First-principles data

Crystal & Symmetry & Case & Method & Result \\
\hline
ordered Mg0.2Zn0.8O & Cmc2_1 & - & the study of doping limits (r2SCAN, against HSE06's band edges) & Fermi-level limit for hole doping, measured upward from the top of the valence band 0.17 eV; CBM energy minus n-type Fermi-level pinning energy -1.48 eV \\
Sr2FeO4 & I4/mmm & (110)-oriented surface & r²SCAN & specific surface energy 0.82 J m-2 \\
RaLaY4O8 & Pmn2_1 & - & r²SCAN & modulus of elasticity in shear 64 GPa; E 165 GPa \\
CaYZnSbTe2 & R-3m & - & r²SCAN & volume per atom 31.1 Å³ per atom \\